formula & system & method & remark & result \\
\hline
amorphous In-Ga-O with In:Ga = 3:1 & In atom (bonded to 5 O; to 7 O without the defect; 3.68 Å from the defect) at interstitial H (charge -1; as H on metal; nearest metals Ga at 1.5 Å, In at 2.3 Å, In at 2.5 Å, In at 3.3 Å and Ga at 3.4 Å) & r2SCAN & such values missed their lab check, which had only other elements; a learned potential made the glass; usually not the lowest form at this charge; includes a lasting rearrangement of the glass & ¹¹⁵In quadrupolar coupling constant C_Q -264 MHz; quadrupolar asymmetry parameter ηQ 0.20 \\
amorphous In-Zn-O with In:Zn = 1:2 & In atom (bonded to 5 O; 3.86 Å from the defect) at an O vacancy (charge 0; the missing O was bonded to 2 In and 2 Zn; nearest metals In at 2.0 Å, Zn at 2.0 Å, Zn at 2.1 Å, In at 2.4 Å and Zn at 3.4 Å) & r2SCAN & such values missed their lab check, which had only other elements; a learned potential made the glass; it may ionize in a larger cell & ¹¹⁵In quadrupolar coupling constant C_Q 102 MHz; quadrupolar asymmetry parameter ηQ 0.21 \\
InGaZnO4 (amorphous, low density, 5.24 g/cm³) & In atom (bonded to 5 O; 3.67 Å from the defect) at interstitial H (charge +1; as a hydroxyl; nearest metals Zn at 2.4 Å, In at 2.5 Å, In at 2.7 Å, In at 2.7 Å and Zn at 3.6 Å) & HSE06 on r²SCAN geometries & such values missed their lab check, which had only other elements; a learned potential made the glass & ¹¹⁵In quadrupolar coupling constant C_Q 325 MHz \\
amorphous phase of In-Ga-Zn-O with 10:1:1 cation stoichiometry & In atom (bonded to 6 O; 2.89 Å from the defect) at interstitial H (charge +1; as a hydroxyl; nearest metals In at 2.5 Å, In at 2.7 Å, Ga at 2.7 Å, In at 2.8 Å and In at 2.9 Å) & r2SCAN & such values missed their lab check, which had only other elements; a learned potential made the glass; includes a lasting rearrangement of the glass; the sign means little, as η is near 1 & ¹¹⁵In quadrupolar coupling constant C_Q 131 MHz; quadrupolar asymmetry parameter ηQ 0.92 \\
amorphous phase of In-Ga-Zn-O with 4:1:1 cation stoichiometry & In atom (bonded to 5 O and 1 H; to 6 O without the defect; 2.13 Å from the defect) at an O vacancy holding two H (charge 0; as two H on metals; the missing O was bonded to 2 In, 1 Ga and 1 Zn; nearest metals Ga at 2.0 Å, In at 2.4 Å, Zn at 2.4 Å, In at 2.5 Å and In at 3.2 Å) & HSE06 on r²SCAN geometries & such values missed their lab check, which had only other elements; a learned potential made the glass & ¹¹⁵In quadrupolar coupling constant C_Q 249 MHz \\
In2O3 in the amorphous state & In atom (bonded to 6 O at 2.12 to 2.36 Å), pristine, quenched model 4 & LAK on r²SCAN geometries & such values missed their lab check, which had only other elements; a learned potential made the glass & ¹¹⁵In quadrupolar coupling constant C_Q 198 MHz \\
amorphous In-Zn-O with In:Zn = 1:1 & In atom (bonded to 5 O; 3.80 Å from the defect) at an O vacancy (charge 0; the missing O was bonded to 1 In and 3 Zn; nearest metals In at 1.5 Å, Zn at 1.7 Å, Zn at 2.4 Å, Zn at 2.4 Å and In at 3.4 Å) & r2SCAN & such values missed their lab check, which had only other elements; a learned potential made the glass & ¹¹⁵In quadrupolar coupling constant C_Q -138 MHz; quadrupolar asymmetry parameter ηQ 0.30 \\
amorphous phase of In-Ga-Zn-O with 3:1:2 cation stoichiometry & In atom (bonded to 6 O at 2.13 to 2.35 Å), pristine, quenched model 2 & r²SCAN with semicore states & such values missed their lab check, which had only other elements; a learned potential made the glass & ¹¹⁵In quadrupolar coupling constant C_Q -159 MHz \\